With PBE, we obtain for a two-dimensional crystal of HfTe$_2$ (hafnium(IV) telluride) a density of states within about 0.2 eV of the Fermi level of 0.243 states/eV per atom. With LDA, we obtain for MoVS$_2$Se$_2$ (space group P$\bar{6}$m2) a density of states within about 0.2 eV of the Fermi level of 0.565 states/eV per atom, a largest spin moment on one atom of 0.001 μB and a spin polarisation near the Fermi level of -30.22 %. Calculations on BiCu (space group P6$_3$/mmc) with PBE yield a density of states within about 0.2 eV of the Fermi level of 0.417 states/eV per atom and a mean Fermi velocity of 8.581 10⁵ m/s. Calculations on ordered Sn$_{0.1}$Ge$_{0.9}$ (space group Imm2) (+1.5% uniaxial strain along [100]) with GFN1-xTB (tight binding) yield a density of states within about 0.2 eV of the Fermi level of 0.035 states/eV per atom, an energy relative to the unstrained cell of 1.421 meV/atom and a uniaxial stress, positive in tension of 1.070 GPa. With rSCAN, we obtain for Pb$_2$ZrTaO$_6$ (space group P4/mmm) a density of states within about 0.2 eV of the Fermi level of 0.447 states/eV per atom. With r2SCAN, we obtain for Pt (platinum) a density of states within about 0.2 eV of the Fermi level of 1.753 states/eV per atom, a mean Fermi velocity of 4.270 10⁵ m/s, a shear modulus (Hill average) of 53.19 GPa, a Young's modulus (Hill average) of 149.8 GPa, an elastic constant C11 of 331.7 GPa and an elastic constant C12 of 243.3 GPa. Experimentally, it has a shear modulus of 60.9 GPa (annealed), a Young's modulus of 170 GPa (polycrystal, wire), a C11 of 346.7 GPa (cubic, single crystal) and a C12 of 250.7 GPa (fcc, 298 K). With r2SCAN, we obtain for Fe$_2$Ni (space group Fd$\bar{3}$m) a density of states within about 0.2 eV of the Fermi level of 0.597 states/eV per atom, a spin polarisation near the Fermi level of -50.67 %, a largest spin moment on one atom of 2.728 μB and an energy relative to the I4/mmm structure of 275.6 meV/atom. Calculations on In$_2$PBi (space group R3m) (-1.6% uniaxial strain along [11-20]) with PBEsol yield a density of states within about 0.2 eV of the Fermi level of 0.168 states/eV per atom, a mean Fermi velocity of 3.993 10⁵ m/s, an energy relative to the unstrained cell of 0.966 meV/atom and a uniaxial stress, positive in tension of -0.633 GPa. Calculations on PdCu$_5$ (space group C2/m) (-0.8% biaxial strain in the (010) plane) with PBE+SOC yield a density of states within about 0.2 eV of the Fermi level of 0.311 states/eV per atom. With r2SCAN, we obtain for LuCuSn (space group P6$_3$mc) (-1.6% biaxial strain in the (10-10) plane) a density of states within about 0.2 eV of the Fermi level of 0.132 states/eV per atom, an energy relative to the unstrained cell of 6.391 meV/atom and a mean in-plane stress, positive in tension of -2.826 GPa. With PBEsol, we obtain for RuRh (space group P3m1) a density of states within about 0.2 eV of the Fermi level of 1.063 states/eV per atom. Calculations on GaIn$_2$BAs$_4$ (space group Cm) (at 4 GPa) with PBE yield a density of states within about 0.2 eV of the Fermi level of 0.082 states/eV per atom.